vdW-DF3-opt2 gives SiGeC3 (Cm) a hole mass (harmonic mean over directions) of 0.337 m_e.

LDA (VWN) predicts that Cs1 Ir1 S2 (P3̄m1) has a hole mass (harmonic mean over directions) of 0.897 m_e.

DFT-LDA gives Cd2 Cs4 Si1 Sn1 (Amm2) (remark: doubtful: the gap is so narrow that the bands may be inverted) a hole mass (harmonic mean over directions) of 0.457 m_e.

r²SCAN predicts that Cs1 Nb1 O3 (P4mm) (remark: doubtful) has a hole mass (harmonic mean over directions) of 1.608 m_e.